With r2SCAN+rVV10 on rescaled rev-vdW-DF2 geometries, we obtain for migration of atomic boron into the Rh(211) stepped surface (1.4 B/nm², most stable site at depth ≤ 2.15 Å → most stable site at 2.15–4.3 Å depth) (remark: not checked against measurements; the slab may have a lower magnetic state) an overall energy barrier without zero-point correction of 2.37 eV.
Calculations on the reaction O-Sb(OEt)2* + Te(SiMe3)2 → O-Sb(OEt)(Te(SiMe3))* + SiMe3(OEt) (ligand swap with a co-reactant; following O-H* + Sb(OEt)3 → O-Sb(OEt)2* + EtOH; the grafted Sb is bonded to one O of the surface) on α-cristobalite SiO₂(101) with single silanols (one OH per surface Si) at 4.9 per nm² (1.63 nm² surface cell) with ωB97M-V//r2SCAN+rVV10 (remark: not checked against measurements; includes a rearrangement after desorption) yield an energetic span of the reaction path, desorption included (largest rise from any state to a later one) of 0.95 eV.
Calculations on the ligand transfer F* + Al(C2H5)3 → C2H5* + AlF(C2H5)2, which hands C2H5 to a top In atom (originally bonded to 6 F) on InF3(01-12) (1.17 nm² cell) with ωB97M-V//r2SCAN+rVV10 (remark: r2SCAN+rVV10 missed its lab check on barriers; a lower path may exist; a more strongly bound state lies off this path; the saddle may be that of another motion) yield an effective barrier including desorption, defined as the largest rise from any state to a later state of 1.67 eV.
With RPBE on rescaled rev-vdW-DF2 geometries, we obtain for inward diffusion of N at the Si-terminated NbSi2(10-12) surface (the most weakly bound atom of an adsorbed layer of 9.8 N atoms/nm² (10 per cell), with the others left on the surface, from its most stable site up to 2.15 Å deep to that 2.15 to 4.3 Å deep) (remark: not checked against measurements; the layer reconstructs the surface, and other reconstructions may be lower) an overall energy barrier without zero-point correction of 1.87 eV.